Computed values

Compound, Space group, Theory, Result
tetragonal FeON, "I4/mmm, no. 139", DFT-r2SCAN, avg. spin mag. moment per Fe (own + induced) 4 Bohr magnetons
rhombohedral La3YNi8, "R3m, no. 160", DFT-r2SCAN, average imaginary part of the interband relative permittivity (800–2500 nm) 54